Simulation summary

β-Si3N4 in P6_3/m, vacancy-H pair (V_N–H_i), N site with 3 Si ligands, mean bond length 1.73 Å, net spin moment 1 μB when the charge is +1 and 0 μB when it is 0, metastable geometry at charge +1 / r2SCAN + one-dimensional multiphonon theory with HSE06 coupling (remark: one charge is never the lowest (negative U); from an extrapolated curve; such values missed their lab check badly, and real capture can be far faster) / hole capture cross-section σp at 300 K via direct multiphonon emission, defect charge q = 0 before capture 7.6e-20 cm²
monoclinic ZrO2, As replacing O, oxygen site having 4 zirconium neighbours, mean distance 2.21 Å, excess of spin-up over spin-down worth 1 μB at charge +4 and 0 μB at charge +3 / r2SCAN + one-dimensional multiphonon theory with HSE06 coupling (remark: it has rearranged away from the named sites; one charge is never the lowest (negative U); the host also self-traps holes; the repulsion is overstated; depends on where the coupling is taken; such values missed their lab check badly, and real capture can be far faster) / hole capture cross-section σp at 300 K via direct multiphonon emission, defect charge q = +3 before capture 9.9e-22 cm²
cubic BN, C replacing N, total magnetic moment 1 μB for q = 0 and 0 μB for q = -1 / HSE06 + one-dimensional multiphonon theory (remark: from an extrapolated curve; near or past the s-wave limit, so it only shows fast capture; such values missed their lab check badly, and real capture can be far faster) / hole capture cross-section σp at 300 K via direct multiphonon emission, defect charge q = -1 before capture 5.1e-13 cm² / hole capture cross-section σp at 150 K via direct multiphonon emission, defect charge q = -1 before capture 1e-12 cm² / hole capture cross-section σp at 450 K via direct multiphonon emission, defect charge q = -1 before capture 3.5e-13 cm² / direct multiphonon hole capture coefficient at 300 K for the defect in charge state -1 5.9e-06 cm³/s / Ea of the hole-capture cross-section σp(T) around 300 K (initial charge state q = -1) -0.03 eV
A-La2O3, O self-interstitial, total magnetic moment 1 μB for q = -1 and 0 μB for q = -2 / DD-r2SCAN + one-dimensional multiphonon theory with HSE06 coupling (remark: one charge is never the lowest (negative U); the carrier changes its orbital on the way; the host also self-traps holes; from an extrapolated curve; depends on where the coupling is taken; such values missed their lab check badly, and real capture can be far faster) / hole capture cross-section σp at 300 K via direct multiphonon emission, defect charge q = -2 before capture 4.2e-16 cm²
wurtzite AlN in P6_3mc, Ta replacing Al, total magnetic moment 2 μB for q = 0 and 3 μB for q = -1 / HSE06 + one-dimensional multiphonon theory (remark: the carrier changes its orbital on the way; such values missed their lab check badly, and real capture can be far faster) / electron trapping cross-section at 300 K, direct multiphonon mechanism, trap charge 0 before capture 1.2e-15 cm² / electron trapping cross-section at 150 K, direct multiphonon mechanism, trap charge 0 before capture 6.8e-16 cm² / electron trapping cross-section at 450 K, direct multiphonon mechanism, trap charge 0 before capture 1.6e-15 cm² / electron capture coefficient Cn at 300 K by direct multiphonon capture, initial charge state 0 2.5e-08 cm³/s / thermal activation energy of σn near 300 K, electron capture at q = 0 0.02 eV
monoclinic Ga1 In1 O4 Zn1 in P2/m, Hf-vacancy pair (Hf_In–V_Ga), ordered-cation cell, In site, coordination number 6 (O), d_avg = 2.19 Å, M = 2 μB (q = 0), M = 1 μB (q = -1) / HSE06 + one-dimensional multiphonon theory (remark: one charge is never the lowest (negative U); from an extrapolated curve; near or past the s-wave limit, so it only shows fast capture; depends on where the coupling is taken; such values missed their lab check badly, and real capture can be far faster) / hole capture cross-section σp at 300 K via direct multiphonon emission, defect charge q = -1 before capture 1.2e-13 cm² / hole capture cross-section σp at 150 K via direct multiphonon emission, defect charge q = -1 before capture 2e-13 cm² / hole capture cross-section σp at 450 K via direct multiphonon emission, defect charge q = -1 before capture 9.3e-14 cm² / direct multiphonon hole capture coefficient at 300 K for the defect in charge state -1 9.8e-07 cm³/s / Ea of the hole-capture cross-section σp(T) around 300 K (initial charge state q = -1) -0.02 eV
ZB GaAs, Ga-vacancy pair (Ga_As–V_As), spin-polarized, total moment 0 μB at charge state +1 and 1 μB at charge state 0, not the lowest-energy structure but a metastable one at charge state 0 / HISS + one-dimensional multiphonon theory with HSE06 coupling (remark: depends on where the coupling is taken; such values missed their lab check badly, and real capture can be far faster) / hole capture cross-section σp at 300 K via direct multiphonon emission, defect charge q = 0 before capture 2.2e-15 cm²
bromellite (BeO), H interstitial defect, total magnetic moment 1 μB for q = 0 and 0 μB for q = -1 / HSE06 + one-dimensional multiphonon theory (remark: one charge is never the lowest (negative U); such values missed their lab check badly, and real capture can be far faster) / electron trapping cross-section at 300 K, direct multiphonon mechanism, trap charge 0 before capture 2.2e-18 cm² / electron trapping cross-section at 150 K, direct multiphonon mechanism, trap charge 0 before capture 2.5e-18 cm² / electron trapping cross-section at 450 K, direct multiphonon mechanism, trap charge 0 before capture 3.3e-18 cm² / electron capture coefficient Cn at 300 K by direct multiphonon capture, initial charge state 0 3.4e-11 cm³/s / thermal activation energy of σn near 300 K, electron capture at q = 0 0.01 eV